Computed values

Task: estimate the DFT (r2SCAN) result for interstitial H at the coincidence interface of C54 TiSi2(001) with bcc Ta(110) (most stable interstitial site, one solute atom per 1.18 nm², matched at 6:15 surface cells, rotated by 10.7°, Ta strained by 1.6% and 0.2%, with a the shortest axis and c the longest) (remark: not checked against measurements; an idealized interface, with no sites tried inside the Ta).
Answer: segregation energy from an interstitial site in bulk TiSi2 (negative if bound) -0.99 eV

Q: What does RPBE give for a lone Mo adatom at a step of Rh(100) whose edge runs along a close-packed row (remark: the same calculation in r2SCAN+rVV10 missed its lab check on metal adatoms)?
A: The adsorption energy at the step's foot, from the free atom (negative if bound) is -5.506 eV.

Task: estimate the PBE0-D3(BJ)//ωB97X-D3(BJ) result for the gas-phase ion-pair process e⁻ + PH₂(NCO) → PH₂⁺ + NCO⁻ + e⁻ (remark: not checked against measurements).
Answer: thermochemical threshold energy at 0 K 10.13 eV

Task: estimate the transition-state theory on r²SCAN+rVV10 result for the reaction Cl* + H* → HCl(g) (recombinative desorption) with one atom from each of two neighbouring top atoms that aren't dimerised (GeH-Cl and GeH-H) on otherwise H-covered Si(001)-2×1, with its top three layers of Ge (2.36 nm² surface cell) (remark: this method missed its lab check on barriers; a lower path may exist).
Answer: log10 of the rate constant of crossing the barrier in s⁻¹ (400 °C) -0.3, log10 of the rate constant of crossing the barrier in s⁻¹ (600 °C) 2.8, log10 of the rate constant of crossing the barrier in s⁻¹ (800 °C) 4.8 and log10 of the rate constant of crossing the barrier in s⁻¹ (1000 °C) 6.2

Q: What does RPBE//r²SCAN+rVV10 give for the etch step *GaCl + HCl(g) → *GaCl-Cl + H (on 1 N) (HCl splitting its H-Cl bond) on GaN(0001), with three Cl for every four top Ga atoms (at a site where one N atom starts bonded to Ga at 1.93, Ga at 1.94, Ga at 1.95, Ga at 1.98 Å, 1.05 nm² cell) (remark: not checked against measurements; the polar slab has an unscreened field)?
A: The adsorption energy before reaction (negative if bound) is 0.05 eV and the reaction energy (from the separated reactants to the product) is 2.03 eV.

Task: estimate the RPBE//r²SCAN+rVV10 result for the reaction O(surface) + F2(g) → 2 F(surface) + 1/2 O2(g) on fluorinated rutile SnO₂(110) surface with 4.7 terminal and 4.7 bridging F atoms per nm², in which 3.1 O atoms per nm² are then each replaced by 2 F (1.29 nm² surface cell) (remark: not checked against measurements; a rebuilt layer, which a real surface needn't reach; sensitive to the slab's thickness).
Answer: mean reaction energy (from zero up to this coverage) -3.32 eV

Task: estimate the CCSD(T)//ωB97X-D3(BJ) result for the gas-phase dissociative ionization e⁻ + MoO2Cl(OMe) → MoO2(OMe) + Cl⁺ + 2 e⁻ (remark: not checked against measurements; some of this molecule's thresholds have a large triples correction).
Answer: thermochemical threshold energy at 0 K 17.19 eV

Q: What does r²SCAN+rVV10 give for the removal of one surface atom as AlF(g) on initially bare Al(110), after adsorbing 6.7 F per nm² (0.90 nm² cell) (remark: not checked against measurements; a rebuilt layer, which a real surface needn't reach; an upper bound)?
A: The removal energy (at the easiest site found, with any ligands taken from the surface) is 2.75 eV.

Q: What does r²SCAN+rVV10 give for a single Ru adatom on one layer of pseudomorphic Pd on Cu(111) (remark: a lower site may have been missed; the added element's arrangement is assumed)?
A: The distance to the nearest Pd atom (at the easiest hop's saddle) is 2.52 Å, the height above the clean surface's outermost atom (at the easiest hop's saddle) is 2.17 Å, the Bader charge (at the easiest hop's saddle) is 0.36 e and the magnitude of its Hirshfeld spin moment (at the easiest hop's saddle) is 2.97 μB.

Q: What does DFT (r2SCAN) give for an In atom (neighbours O at 2.10, 2.11, 2.11, 2.14 and 2.21 Å; nearest metal Ga at 3.06 Å; 2.36 Å from the defect) at an O vacancy (charge +1; the missing O was bonded to 4 In; nearest metals In at 2.1 Å, In at 2.2 Å, In at 2.4 Å, In at 2.5 Å and Ga at 3.4 Å) in amorphous In-Ga oxide (In:Ga = 2:1) (remark: not checked against measurements; a learned potential made the glass; it may ionize in a larger cell; this method's Ga and In couplings were 30 to 70% too small in two measured radicals; the isotropic part lacks core polarization; this form is never the stable one in HSE06)?
A: The isotropic ¹¹⁵In hyperfine coupling is 413 MHz, the principal ¹¹⁵In hyperfine value (smallest in size) is 403 MHz, the principal ¹¹⁵In hyperfine value (middle in size) is 405 MHz and the principal ¹¹⁵In hyperfine value (largest in size) is 432 MHz.

Task: estimate the optB88-vdW//rev-vdW-DF2 result for HN(CH₃)₂(ads) → N(CH₃)₂(ads) + H(ads) on Si-terminated PtSi(011) (axes b < a < c) (remark: not checked against measurements).
Answer: reaction energy (each species adsorbed separately) -0.43 eV

Q: What does HSE06//r²SCAN+rVV10 give for the removal of one surface atom as AlBr3(g) on AlN(0001), with NH2 on three in four of the top Al atoms and NH3 on the rest, after replacing 6.0 NH2 per nm² by Br (1.00 nm² cell) (remark: not checked against measurements; a rebuilt layer, which a real surface needn't reach; an upper bound; the polar slab has an unscreened field)?
A: The removal energy (at the easiest site found, with any ligands taken from the surface) is 2.97 eV.

Task: estimate the RPBE//rev-vdW-DF2 result for CHCHCHCHC* → CHCHCHC* + CH* on Ru(0001) (remark: not checked against measurements).
Answer: reaction energy (each species adsorbed separately) -0.12 eV

Task: estimate the r²SCAN with HSE06 band edges result for Se on O's site in wurtzite ZnO (space group P63mc) (with the pure elements as reservoirs) (remark: not checked against measurements).
Answer: formation energy with Fermi level in mid gap 2.87 eV and most stable charge with Fermi level in mid gap 0.00 e

Q: What does optB88-vdW//rev-vdW-DF2 give for the reaction Mo(cyclo[CCHCHCHCH])* → Mo* + cyclo[CCHCHCHCH]* on Si-terminated tetragonal MoSi2(112) (remark: the same calculation in rev-vdW-DF2 missed its lab check)?
A: The activation barrier from the adsorbed reactant is 2.93 eV.

Task: estimate the PBEsol on r²SCAN geometries result for the O primary knock-on atom (PKA) in Al₂O₃ (corundum structure, PKA coordinated by 4 Al, 190-atom supercell at 0 K, recoil direction [-0.23 1 -0.77 0.51], 55° from the direction to a bonded neighbor, impact parameter 0.7 Å with the O atom 2.6 Å ahead, single trajectory, PKA energy 39.1 eV) (remark: not checked against measurements).
Answer: potential energy over the perfect crystal's (at the trajectory's highest frame) 27.55 eV

Task: estimate the DFT-PBEsol result for Sc-doped polar orthorhombic Hf₀.₅Zr₀.₅O₂ (Pca2₁) with Sc on 6.25% of cation sites and charge-compensating vacancies on 1.56% of O sites (coherent with the (001) plane of the polar phase at -2% biaxial strain, in its own most stable orientation, one SQS supercell (Hf₁₅Zr₁₅Sc₂O₆₃)) (remark: not checked against measurements).
Answer: shortest edge of the pseudocubic cell 4.933 Å, middle edge of the pseudocubic cell 5.128 Å and longest edge of the pseudocubic cell 5.256 Å

Task: estimate the rev-vdW-DF2 result for the reaction (EtCp)* → cyclo[C(CHCH3)CHCHCHCH]* + H* on Si-terminated IrSi(011) (axes b < a < c).
Answer: C-H distance in the transition state (breaking bond) 1.41 Å, magnitude of the transition state's imaginary frequency (rigid slab) 746 cm-1, net Bader charge on the adsorbate in the transition state -0.81 e and zero-point correction to the forward barrier -0.16 eV

Task: estimate the RPBE//r²SCAN+rVV10 result for the reaction C6H13S* + H2 → HexSH + H* at a full inhibitor layer of hexanethiol (bound by HexSH → C6H13S* + ½ H2; 6.1 per nm²) on clean (110) facet of W (1.48 nm² supercell) (remark: r2SCAN+rVV10 missed its lab check on layers' densities and losses; the reference surface relaxed to a lower form).
Answer: reaction energy (from the separated reactants to the separated products) -0.88 eV

Q: What does rev-vdW-DF2 give for a vacancy of Se beside a vacancy of Se across the layer in free-standing monolayer 2H-WSe2?
A: The most stable charge with Fermi level in mid gap is 0.00 e.

Q: What does one-shot HSE06 on r²SCAN+rVV10 orbitals and geometries give for a free-standing (112) slab of tetragonal (P42/nmc) HfO₂ with 8 cation layers (each surface loses 2 O per 36 Å² cell and gains 2 F per O lost, hkl referred to a 3.6 × 3.6 × 5.2 Å cell) (remark: not checked against measurements; it may have no barrier to the lower form; only metastable)?
A: The surface energy (mean of both faces, relative to the crystal and free HF and H2O at 0 K) is -0.69 J/m², the energy relative to the bulk monoclinic (P21/c) phase and free HF and H2O at 0 K is -39.5 meV per cation, the energy change from the bare film (per O replaced by 2 F, taking up HF and giving off H2O, negative if favorable) is -2.701 eV and the change in ionisation energy from the bare film (from the bulk band edge, mean of both faces) is 3.29 eV.

Task: estimate the rev-vdW-DF2//r²SCAN+rVV10 result for Hf(OEt)4 adsorbed on amorphous SiO2 with 4.1 OH per nm² (molecular adsorbate, areal density 0.34 nm⁻²) (remark: the same calculation in r2SCAN+rVV10 missed its lab check; one small patch, and a learned potential made the glass; counts from the monomer, though the vapour can be largely dimers; the surface is metastable, as it has a lower form; at best metastable, as a reacted form is lower in r2SCAN+rVV10).
Answer: adsorption energy (negative if bound) -1.33 eV

Q: What does r²SCAN+rVV10//rev-vdW-DF2 give for an adlayer of acac on Si-terminated NiSi2(111) (1.15 nm² cell, acac: acetylacetonate) (remark: not checked against measurements)?
A: The mean formation energy per adsorbate (0.9 per nm², against CH4(g), H2O(g) and H2(g)) is 4.54 eV, the mean formation energy per adsorbate (1.7 per nm², against CH4(g), H2O(g) and H2(g)) is 4.61 eV, the mean formation energy per adsorbate (2.6 per nm², against CH4(g), H2O(g) and H2(g)) is 4.80 eV, the mean formation energy per adsorbate (3.5 per nm², against CH4(g), H2O(g) and H2(g)) is 4.97 eV, the mean formation energy per adsorbate (4.3 per nm², against CH4(g), H2O(g) and H2(g)) is 5.05 eV and the mean formation energy per adsorbate (5.2 per nm², against CH4(g), H2O(g) and H2(g)) is 5.23 eV.

Q: What does DFT (r2SCAN) give for an O atom (bonded to 3 In at 2.03 to 2.21 Å) in In-Ga-O in the amorphous phase (In:Ga at. ratio 3:1) (undefected host, quenched structure no. 3) (remark: such values missed their lab check; a learned potential made the glass)?
A: The quadrupole coupling C_Q of ¹⁷O is 4.35 MHz and the field-gradient asymmetry η is 0.78.